| crystal | space group | system | functional | result |
|---|---|---|---|---|
| barium zinc oxide Ba₃ZnO | #221 | - | DFT-PBEsol | Drude plasma energy (mean over directions) 3.686 eV; resistivity times mean free path, ρλ (mean over directions) 16.05 10⁻¹⁶ Ω m²; Poisson's ratio (Hill average) 0.313; longitudinal speed of sound in a polycrystal 3.151 km/s; transverse speed of sound in a polycrystal 1.642 km/s; elastic Debye temperature 174.2 K |
| Ca-Au compound Ca₂Au | #139 | - | DFT-r2SCAN | Drude plasma energy (mean over directions) 4.871 eV; Drude plasma energy (in the basal plane) 4.881 eV; Drude plasma energy (along c) 4.851 eV; resistivity times mean free path, ρλ (mean over directions) 14.54 10⁻¹⁶ Ω m²; resistivity times mean free path, ρλ (in the basal plane) 14.29 10⁻¹⁶ Ω m²; resistivity times mean free path, ρλ (along c) 15.06 10⁻¹⁶ Ω m² |
| Y2Pt2Ag | Immm | on the lattice of Y2Pt2Cu | DFT-r2SCAN | Drude plasma energy (mean over directions) 3.685 eV; resistivity times mean free path, ρλ (mean over directions) 18.29 10⁻¹⁶ Ω m² |
| PdGaIn4 | P4/mmm | - | DFT-r2SCAN | Drude plasma energy (mean over directions) 6.580 eV; Drude plasma energy (in the basal plane) 6.641 eV; Drude plasma energy (along c) 6.457 eV; resistivity times mean free path, ρλ (mean over directions) 12.78 10⁻¹⁶ Ω m²; resistivity times mean free path, ρλ (in the basal plane) 12.53 10⁻¹⁶ Ω m²; resistivity times mean free path, ρλ (along c) 13.29 10⁻¹⁶ Ω m² |